First-principles data

| formula | system | functional | remark | result |
|---|---|---|---|---|
| C diffusion along the coincidence interface of Mo(110) with Ti-terminated TiN(111) | matched at 14:13 surface cells, rotated by 0.8°, TiN strained by 0.2% and -2.7% | r2SCAN | this method missed its lab check; an idealized interface | diffusion activation energy along [-111], including any defect formation 2.40 eV; diffusion activation energy along [1-12], including any defect formation 2.40 eV; activation energy in the easiest direction minus the bulk value 1.08 eV; Qgb − Qv + E_seg (minimum over directions, E_seg < 0 for segregation) -1.24 eV |
| gaseous ZrPhCl3 | name: trichloro(phenyl)zirconium | G0W0@ωB97X-D3(BJ)//ωB97X-D3(BJ) | not checked against measurements | BE of occupied level 7 (levels counted from the highest, degeneracies grouped) 12.9 eV; BE of occupied level 8 (levels counted from the highest, degeneracies grouped) 13.1 eV; BE of occupied level 9 (levels counted from the highest, degeneracies grouped) 13.9 eV; BE of occupied level 10 (levels counted from the highest, degeneracies grouped) 14.8 eV; BE of occupied level 11 (levels counted from the highest, degeneracies grouped) 15.3 eV; BE of occupied level 12 (levels counted from the highest, degeneracies grouped) 15.8 eV |
| amorphous InGaZnO4 (cooled at 3 K/ps) | 12 non-hydroxyl O atoms (those within 4 Å of the defect) at interstitial H (charge +1; as a hydroxyl; nearest metals Zn at 2.3 Å, Zn at 2.4 Å, Zn at 2.5 Å, Ga at 2.6 Å and In at 2.9 Å) | r2SCAN | not checked against measurements; a learned potential made the glass; includes a lasting rearrangement of the glass; without the cell's charged background, about 0.2 eV higher per unit of positive charge | initial-state contribution to the mean oxygen 1s binding-energy shift from the same atoms in the absence of the defect -0.02 eV |
| AlN (P63mc) with Bi on 2.78% of the N sites (1.3×10²¹ cm⁻³) | periodic array of neutral dopants, at the undoped r2SCAN lattice, no spin-orbit coupling | HSE06 on r2SCAN geometries | not checked against measurements; other states lie between the host-like edges | theoretical E_LUMO − E_HOMO of the doped cell over the sampled k-points 3.125 eV |